amorphous oxide with a metal composition of In:Ga:Zn = 3:2:1, O atom (bonded to 3 In and 1 Ga; 3.41 Å from the defect) at an O vacancy holding one H (charge +1; as H on metal; the missing O was bonded to 3 In; nearest metals In at 2.0 Å, In at 2.5 Å, In at 3.2 Å, In at 3.3 Å and Ga at 3.5 Å) by r2SCAN (remark: such values missed their lab check; a learned potential made the glass; the sign means little, as η is near 1) → quadrupole coupling C_Q of ¹⁷O 2.95 MHz, field-gradient asymmetry η 0.96
a-In-Zn-O (cation ratio In:Zn = 2:1), O atom (bonded to 2 In and 1 Zn; to 2 In and 2 Zn without the defect; 3.00 Å from the defect) at interstitial H (charge -1; as H on metal; nearest metals Zn at 1.7 Å, In at 1.9 Å, Zn at 2.8 Å, Zn at 3.0 Å and Zn at 3.4 Å) by LAK on r2SCAN geometries (remark: such values missed their lab check; a learned potential made the glass; usually not the lowest form at this charge; includes a lasting rearrangement of the glass) → quadrupole coupling C_Q of ¹⁷O 2.58 MHz